First-principles data

MACE-MPA-0 (machine-learned potential) run on Ag1 Al1 Ca2 Te4 (I-42m, #121) (remark: without LO-TO splitting) finished: highest zone-center phonon frequency = 260 cm⁻¹